Simulation summary

compound, space group, case, method, remark, result, measured
Ru3W, P6_3/mmc, -, PBEsol, -, lowest q = 0 optical phonon frequency ν_opt (minus sign if imaginary) 102.7 cm-1, -
HfO2, P42/nmc, +1.8% shear strain between [001] and [110], HSE06, -, lowest q = 0 optical phonon frequency ν_opt (minus sign if imaginary) 79.97 cm-1, -
AgKSe, P4/nmm, "+3.6% shear, axes [001] and [110]", PBEsol, -, lowest q = 0 optical phonon frequency ν_opt (minus sign if imaginary) 43.24 cm-1, -
Zn3MgSe3Te, Amm2, biaxially strained by -3% in the (001) plane, PBEsol, -, lowest q = 0 optical phonon frequency ν_opt (minus sign if imaginary) 42.11 cm-1, -
Pt3Mo, Pmmn, -, PET-OMat-S (machine-learned potential), -, lowest q = 0 optical phonon frequency ν_opt (minus sign if imaginary) 72.92 cm-1, -
TiScMg, I4mm, -, PET-MAD-S 1.6 (machine-learned potential), -, lowest q = 0 optical phonon frequency ν_opt (minus sign if imaginary) 175.0 cm-1, -
Cu3Ag2Ni, P2/m, -, PBEsol, -, lowest q = 0 optical phonon frequency ν_opt (minus sign if imaginary) 61.10 cm-1, -
Lu2BaO4, Fd-3m, -, PET-OMat-S (machine-learned potential), -, lowest q = 0 optical phonon frequency ν_opt (minus sign if imaginary) 73.11 cm-1, -
Si5C4Ge, Cm, -, PBEsol, -, lowest q = 0 optical phonon frequency ν_opt (minus sign if imaginary) 130.8 cm-1, -
VMnAl2, F-43m, -1% uniaxial strain along [110], PET-OMat-S (machine-learned potential), -, lowest q = 0 optical phonon frequency ν_opt (minus sign if imaginary) 191.1 cm-1, -
Pb5Se4Te, R-3m, biaxially strained by -2% in the (0001) plane, SevenNet-0 (machine-learned potential), -, lowest q = 0 optical phonon frequency ν_opt (minus sign if imaginary) 27.23 cm-1, -
GaInZr2, P4/mmm, -, r2SCAN, -, lowest q = 0 optical phonon frequency ν_opt (minus sign if imaginary) 96.88 cm-1, -
TiHf2S4Se2, P3m1, same cell size and shape as Hf2SnS4Se2, rVV10, "doubtful: the k-mesh, or the interpolation on it, may be too coarse", lowest q = 0 optical phonon frequency ν_opt (minus sign if imaginary) -80.27 cm-1, -
RbCsGeCl4, I4mm, uniaxial [110] strain of +1%, PET-MAD-S 1.6 (machine-learned potential), -, lowest q = 0 optical phonon frequency ν_opt (minus sign if imaginary) -112.5 cm-1, -
Na4SiCN4, C2/m, -, PBEsol, -, lowest q = 0 optical phonon frequency ν_opt (minus sign if imaginary) 95.84 cm-1, -
ZrP2O6F2, P-3m1, "+3% (0001) biaxial strain, out-of-plane dimension fixed", HSE06+D3(BJ), -, lowest q = 0 optical phonon frequency ν_opt (minus sign if imaginary) 79.12 cm-1, -
Ge2Bi2Te5, R3m, -, rVV10, -, lowest q = 0 optical phonon frequency ν_opt (minus sign if imaginary) 22.76 cm-1, -
TlCsO2, R-3m, biaxially strained by -1.5% in the (0001) plane, PBEsol, -, lowest q = 0 optical phonon frequency ν_opt (minus sign if imaginary) 51.80 cm-1; average high-frequency dielectric constant 5.574; static refractive index n(0) averaged over directions 2.361, -
delafossite AlAgO2, R-3m, "+3% shear, axes [0001] and [11-20]", r2SCAN, -, lowest q = 0 optical phonon frequency ν_opt (minus sign if imaginary) 95.02 cm-1; average high-frequency dielectric constant 5.305; static refractive index n(0) averaged over directions 2.303, -
AlKO2, P6_3/mmc, -, PBEsol, -, lowest q = 0 optical phonon frequency ν_opt (minus sign if imaginary) 94.76 cm-1; average high-frequency dielectric constant 3.280; static refractive index n(0) averaged over directions 1.811; linear birefringence (e-ray index minus o-ray index) 0.022, "AlKO2 (cubic, Fd-3m): refractive index = 1.603 (single crystal, at 589 nm)"
CuAu2In, P4/mmm, -, PET-OMat-S (machine-learned potential), -, lowest q = 0 optical phonon frequency ν_opt (minus sign if imaginary) 32.50 cm-1, -
Al2Ga4Sb3P3, P3m1, -, PBEsol, -, lowest q = 0 optical phonon frequency ν_opt (minus sign if imaginary) 33.17 cm-1; Tr(κL)/3 at room temperature 13.52 W/(m·K); phonon thermal conductivity κph in the plane normal to c at room temperature 16.41 W/(m·K); directionally averaged lattice thermal conductivity at room temperature without isotope scattering 13.75 W/(m·K), -
SnTe2, R-3m, same cell size and shape as ZrTe2, r²SCAN+D3(BJ), -, lowest q = 0 optical phonon frequency ν_opt (minus sign if imaginary) 18.78 cm-1, -
Ba2GeO4, I4/mmm, uniaxial [001] strain of +1%, MACE-MPA-0 (machine-learned potential), -, lowest q = 0 optical phonon frequency ν_opt (minus sign if imaginary) 96.00 cm-1, -